formula & case & method & Zn-O Wiberg bond order (bond to the leaving group) & IAO partial charge of the central Zn [e] & IAO charge on the leaving O [e] & HOMO energy [eV] & energy of the lowest unoccupied molecular orbital (which may be diffuse) [eV] \\
\hline
Zn(OH)(H2O)2–OZn(OH)(H2O)2 in aqueous solution & before the bond indicated by the dash is attacked & ωB97M-V/SMD//B3LYP-D4 & 0.16 & 1.54 & -1.17 & -10.229 & 0.430 \\